| formula | symmetry | functional | remark | formation enthalpy [eV per atom] |
|---|---|---|---|---|
| Cd<sub>3</sub>SSe<sub>2</sub> | Cc, #9 | rVV10 | doubtful: it includes the strain energy of another functional's geometry | -0.60 |
| AlLaZnIn<sub>2</sub> | I4mm, #107 | SevenNet-0 (machine-learned potential) | - | -0.38 |